Calculations on orthorhombic BaCd₂O₃ in Pmmn, #59 with r2SCAN+rVV10 yield a bulk modulus of 106 GPa. Calculations on orthorhombic AuGa in Pnma, #62 with LDA yield a bulk modulus of 119 GPa.